Calculated properties

[rev-vdW-DF2] Ru(10-11) slab with a single Mn-for-Ru substitution at 4.4 Å depth: vertical position of Mn above the clean surface's outermost atoms = -4.39 Å, Δr(Mn) relative to the lattice site = 0.02 Å, shortest Mn–Ru distance = 2.61 Å, atoms-in-molecules (AIM) charge of manganese = 0.47 e, shift in the total slab moment = 0.9 μ_B, maximum host-atom displacement = 0.05 Å